Computed values

Formula, System, Theory, Remark, Result
O vacancy near the interface of SiO2 on Si0.5Ge0.5(001) strained to Si, "0.9 Å into the Si0.5Ge0.5 from interface 1, total charge 0, reaction: among the atoms of Si-Si + NH3, a step that breaks N-H and forms Si-H", r2SCAN + harmonic transition-state theory, one path at one site in one model; a more direct path may be much lower; only H's modes are counted; no tunnelling; not checked against measurements, hydrogen/deuterium rate ratio of the forward reaction at 125 °C 5.3; hydrogen/deuterium rate ratio of the forward reaction at 400 °C 2.8; deuterium kinetic isotope effect (k_H/k_D) for the backward reaction at 125 °C 2.0; deuterium kinetic isotope effect (k_H/k_D) for the backward reaction at 400 °C 1.7
•Si≡Si_2O defect in the near-interface region of HfO2/SiO2 on (001)-oriented Si (structural model 2), "0.5 Å into the Si from interface 1, the upper (001) face of Si against SiO2, total charge 0, reaction: Si• + HCl → Si-Cl + H", r2SCAN + harmonic transition-state theory, "one path at one site in one model; only H's modes are counted, with one too many at the saddle; no tunnelling; not checked against measurements", hydrogen/deuterium rate ratio of the forward reaction at 125 °C 3.0; hydrogen/deuterium rate ratio of the forward reaction at 400 °C 1.7; deuterium kinetic isotope effect (k_H/k_D) for the backward reaction at 125 °C 1.0; deuterium kinetic isotope effect (k_H/k_D) for the backward reaction at 400 °C 1.0
a Si dangling bond (backed by two Si and one O) near the interface of HfO2 on Si(001), "0.4 Å into the Si from interface 1, the upper (001) face of Si against HfO2, total charge 0, reaction: Si-F + H2O → Si-OH + HF", r2SCAN + harmonic transition-state theory, "one path at one site in one model; an end point may not be fully relaxed; more than one step, with one saddle converged; only H's modes are counted; no tunnelling; not checked against measurements", hydrogen/deuterium rate ratio of the forward reaction at 125 °C 1.9; hydrogen/deuterium rate ratio of the forward reaction at 400 °C 1.6
O vacancy close to the SiO2/GaN interface for the two polar orientations of GaN, "1.1 Å into the amorphous SiO2 from interface 2, the N face, (000-1), of GaN against SiO2, total charge 0, reaction: Si-Si + H2O → Si-OH + H-Si", r2SCAN + harmonic transition-state theory, one path at one site in one model; an end point may not be fully relaxed; only H's modes are counted; no tunnelling; not checked against measurements, hydrogen/deuterium rate ratio of the forward reaction at 125 °C 4.5; hydrogen/deuterium rate ratio of the forward reaction at 400 °C 2.6
•Ga≡As3 defect near the Al2O3/In0.5Ga0.5As(110) interface, "1.2 Å into the In0.5Ga0.5As from interface 1, the upper (110) face of In0.5Ga0.5As against Al2O3, total charge 0, reaction: Ga-H → bare Ga + H in a nearby bond", r2SCAN + harmonic transition-state theory, one path at one site in one model; the bonds that change differ from those named; an end point may not be fully relaxed; only H's modes are counted; no tunnelling; not checked against measurements, hydrogen/deuterium rate ratio of the forward reaction at 125 °C 1.8; hydrogen/deuterium rate ratio of the forward reaction at 400 °C 1.6
oxygen vacancy (V_O) close to the interface of SnO(001) with amorphous Al2O3, "7.6 Å into the SnO from interface 1, total charge +1, reaction: H in the O vacancy → the vacancy + H on a nearby anion", r2SCAN+rVV10 + harmonic transition-state theory, one path at one site in one model; only H's modes are counted; no tunnelling; not checked against measurements, hydrogen/deuterium rate ratio of the forward reaction at 125 °C 1.4; hydrogen/deuterium rate ratio of the forward reaction at 400 °C 1.4; deuterium kinetic isotope effect (k_H/k_D) for the backward reaction at 125 °C 5.1; deuterium kinetic isotope effect (k_H/k_D) for the backward reaction at 400 °C 2.7
O vacancy close to the SiO2/Al0.25Ga0.75N interface for the two polar orientations of Al0.25Ga0.75N, "5.9 Å into the amorphous SiO2 from interface 1, the metal face, (0001), of Al0.25Ga0.75N against SiO2, total charge +1, reaction: among the atoms of Si-H-Si, a step that breaks O-Si and Si-H and forms Ga-O and O-H", r2SCAN + harmonic transition-state theory, one path at one site in one model; a more direct path may be much lower; may include a change elsewhere in the stack; only H's modes are counted; no tunnelling; not checked against measurements, hydrogen/deuterium rate ratio of the forward reaction at 125 °C 2.6; hydrogen/deuterium rate ratio of the forward reaction at 400 °C 1.9; deuterium kinetic isotope effect (k_H/k_D) for the backward reaction at 125 °C 4.2; deuterium kinetic isotope effect (k_H/k_D) for the backward reaction at 400 °C 2.4
"SiO2 on strained Si0.75Ge0.25(001), lattice-matched in-plane to Si", "Si dangling bond (backed by two Si and one Ge, a model of the Pb1 centre) near the interface, 1.0 Å into the Si0.75Ge0.25 from interface 1, total charge -1, reaction: Si-H → H in one of that atom's back bonds", r2SCAN + harmonic transition-state theory, "one path at one site in one model; a carrier stays in the bands, so the reacting atoms have another charge; only H's modes are counted, with one too many at the saddle; no tunnelling; the same calculation in HSE06 missed its lab check", hydrogen/deuterium rate ratio of the forward reaction at 125 °C 1.2; hydrogen/deuterium rate ratio of the forward reaction at 400 °C 1.1
singly coordinated O bonded to one Al near the a-Al2O3/monolayer WSe2 interface, "1.1 Å into the amorphous Al2O3 from interface 2, total charge 0, reaction: O-H → bare O + H on a nearby anion", r2SCAN+rVV10 + harmonic transition-state theory, "one path at one site in one model; only H's modes are counted, with one too many at the saddle; no tunnelling; not checked against measurements", hydrogen/deuterium rate ratio of the forward reaction at 125 °C 2.4; hydrogen/deuterium rate ratio of the forward reaction at 400 °C 1.6